Computed values

## Zn3HgCd4Te8 (space group C2)
Stillinger-Weber (force field) results
polycrystalline shear wave velocity: 1.787 km s⁻¹
Debye temperature from elastic constants: 188.1 K

## luzonite-type Ga₃InP₄ (space group P-43m, cubic)
PET-MAD-S 1.6+D3(BJ) (machine-learned potential) results
polycrystalline shear wave velocity: 3.188 km s⁻¹
Debye temperature from elastic constants: 380.9 K

## TiZrSi₂N₄O₂ (space group P1, triclinic)
PBEsol results
polycrystalline shear wave velocity: 3.854 km s⁻¹
Debye temperature from elastic constants: 528.0 K

## V₂TiC₃ (space group Immm, orthorhombic)
PET-MAD-S 1.6 (machine-learned potential) results
polycrystalline shear wave velocity: 5.482 km s⁻¹
Debye temperature from elastic constants: 857.6 K

## ZnMg₃S₃Te (space group Amm2, orthorhombic)
MACE-MPA-0 (machine-learned potential) results
polycrystalline shear wave velocity: 2.268 km s⁻¹
Debye temperature from elastic constants: 260.1 K

## TiZrHfGeO₈ (space group I-4, tetragonal)
r2SCAN results
polycrystalline shear wave velocity: 2.881 km s⁻¹
Debye temperature from elastic constants: 441.9 K

## SnGe₃F₈ (space group C2, monoclinic)
PET-MAD-S 1.6 (machine-learned potential) results
polycrystalline shear wave velocity: 1.283 km s⁻¹
Debye temperature from elastic constants: 167.0 K

## Pb₄Sr₃Ba (space group Cm, monoclinic)
PET-OMat-S (machine-learned potential) results
polycrystalline shear wave velocity: 1.419 km s⁻¹
Debye temperature from elastic constants: 139.0 K

## GaSc₅N₆ (space group P-62m, hexagonal)
PBEsol results
polycrystalline shear wave velocity: 4.119 km s⁻¹
Debye temperature from elastic constants: 587.5 K

## AlGaNP (space group P222₁, orthorhombic)
PBE results
polycrystalline shear wave velocity: 4.117 km s⁻¹
Debye temperature from elastic constants: 546.0 K

## Mn3Fe2Pt3Ni4 (space group Pm)
PET-OMat-S (machine-learned potential) results
remark: not the ground state
polycrystalline shear wave velocity: 2.938 km s⁻¹
Debye temperature from elastic constants: 421.0 K

## LaBi2Pb (space group P4/mmm)
LDA results
polycrystalline shear wave velocity: 1.209 km s⁻¹
Debye temperature from elastic constants: 131.6 K

## Co₇Fe (space group P-6m2, hexagonal)
MEAM (force field) results
polycrystalline shear wave velocity: 2.992 km s⁻¹
Debye temperature from elastic constants: 446.8 K

## Au₃Cu₃Ni₂ (space group P2/m, monoclinic)
EAM (force field) results
polycrystalline shear wave velocity: 1.500 km s⁻¹
Debye temperature from elastic constants: 211.1 K

## SnSi₄CGe₄ (space group Imm2, orthorhombic)
PBE results
polycrystalline shear wave velocity: 3.423 km s⁻¹
Debye temperature from elastic constants: 411.7 K

## Hg₂CdZnS₃Se (space group Pmm2, orthorhombic)
PET-MAD-S 1.6 (machine-learned potential) results
polycrystalline shear wave velocity: 1.666 km s⁻¹
Debye temperature from elastic constants: 191.2 K

## GaY₃O₆ (space group R3, rhombohedral)
PBEsol results
polycrystalline shear wave velocity: 3.320 km s⁻¹
Debye temperature from elastic constants: 471.6 K

## OsCo₂ (space group C2/c, monoclinic)
PET-OMat-S (machine-learned potential) results
polycrystalline shear wave velocity: 3.034 km s⁻¹
Debye temperature from elastic constants: 442.3 K

## NaLiN2O6 (space group R-3)
PBEsol results
polycrystalline shear wave velocity: 2.894 km s⁻¹
Debye temperature from elastic constants: 433.6 K

## AlGaPAs (space group Pm)
PET-OMAD-S (machine-learned potential) results
polycrystalline shear wave velocity: 3.192 km s⁻¹
Debye temperature from elastic constants: 380.2 K

## Hg₃Ca₂Sr (space group P-3m1, trigonal)
MACE-MPA-0 (machine-learned potential) results
polycrystalline shear wave velocity: 1.493 km s⁻¹
Debye temperature from elastic constants: 160.1 K

## SnZn₂GeO₆ (space group R3, rhombohedral)
rigid-ion Morse (force field) results
polycrystalline shear wave velocity: 3.294 km s⁻¹
Debye temperature from elastic constants: 501.8 K

## Au₅CuNi₂ (space group P2/m, monoclinic)
EAM (force field) results
polycrystalline shear wave velocity: 1.493 km s⁻¹
Debye temperature from elastic constants: 203.5 K

## AlGa3P2As2 (space group Pm)
PET-OMAD-S (machine-learned potential) results
polycrystalline shear wave velocity: 3.056 km s⁻¹
Debye temperature from elastic constants: 364.2 K

## Au₂Na₄SbAs (space group Amm2, orthorhombic)
PET-OMat-S (machine-learned potential) results
polycrystalline shear wave velocity: 1.411 km s⁻¹
Debye temperature from elastic constants: 160.7 K

## GaAlIn₂P₃As (space group Cm, monoclinic)
r2SCAN results
polycrystalline shear wave velocity: 3.062 km s⁻¹
Debye temperature from elastic constants: 353.9 K

## Nb₂TaN₅ (space group Cmc2₁, orthorhombic)
MACE-MPA-0 (machine-learned potential) results
polycrystalline shear wave velocity: 3.025 km s⁻¹
Debye temperature from elastic constants: 429.9 K

## Ta₄AsP₃ (space group C2, monoclinic)
PET-OMat-S (machine-learned potential) results
polycrystalline shear wave velocity: 3.112 km s⁻¹
Debye temperature from elastic constants: 406.5 K

## PtPd₃SiGe₃ (space group Imm2, orthorhombic)
PET-OMAD-S (machine-learned potential) results
polycrystalline shear wave velocity: 1.896 km s⁻¹
Debye temperature from elastic constants: 257.8 K

## CdZn₃O₄ (space group Pm-3m, cubic)
PBEsol results
polycrystalline shear wave velocity: 2.864 km s⁻¹
Debye temperature from elastic constants: 435.3 K

## Al₂Sc₃YN₆ (space group Pm, monoclinic)
PET-MAD-S 1.6 (machine-learned potential) results
polycrystalline shear wave velocity: 4.706 km s⁻¹
Debye temperature from elastic constants: 685.9 K

## La2Ni4SiGe3 (space group Amm2)
PET-OMat-S (machine-learned potential) results
polycrystalline shear wave velocity: 2.463 km s⁻¹
Debye temperature from elastic constants: 317.8 K